{"formula": "ordered Sn₀.₅Ge₀.₅", "sg": "P6₃mc", "xc": "GFN1-xTB (tight binding)", "total energy with respect to the P2 structure [meV per atom]": 155.6}